Crystal & Theory & Remark & 0 K thermochemical limit for the reaction [eV] \\
\hline
gas-phase dissociative electron attachment e⁻ + SbMe2(NEt2) → SbMe2⁻ + NEt2 & CCSD(T)//ωB97X-D3(BJ) & not checked against measurements & 1.37 \\